Computed values

Crystal, Space group, Theory, Compression modulus [GPa]
Na2SrPbCl6, R3, PET-OMat-S (machine-learned potential), 21
Nb3Cu2AuZn6, Cmmm, MACE-MPA-0 (machine-learned potential), 138
CuY3N, Pm-3m, DFT-PBEsol, 90
Mn4Zn3GaGe4, Amm2, DFT-PBEsol, 124
TaNbV10, C2/m, PET-OMat-S (machine-learned potential), 164
Na4BaP2, R-3m, DFT-PBEsol, 31
SrAl2O4, P21/m, DFT-r2SCAN, 158
Ti3Ge, I4/mmm, BEEF-vdW, 124
SrNiSn2Ge, I4mm, DFT-PBEsol, 71
K3In2I5, I4/mmm, DFT-PBEsol, 14
Ta4NbMo2, Cmmm, PET-OMat-S (machine-learned potential), 205
K4SiGeAs4, I222, rev-vdW-DF2, 23
Sc2H2ClBr3, P3m1, rVV10, 36
Li2CdSnBr6, R3, DFT-PBEsol, 26
CdSiBr6, R-3, SG4, 24
HfMoTiN3, P-3m1, PET-OMAD-S (machine-learned potential), 264
FrRbAg2Te2, P-3m1, HISS, 25
ZnInAlSeS3, P1, PET-OMAD-S (machine-learned potential), 40
RbAu3Si, R3m, N12, 65
NaAgCaPbCl6, R3, DFT-PBEsol, 31
Sc2SnTe, R3m, PET-MAD-S 1.6 (machine-learned potential), 57
PdPt7Ge2, Cm, DFT-PBEsol, 223
LuY2Cu, P4/mmm, SevenNet-0 (machine-learned potential), 55
MgNbOsGa, F-43m, DFT-PBEsol, 183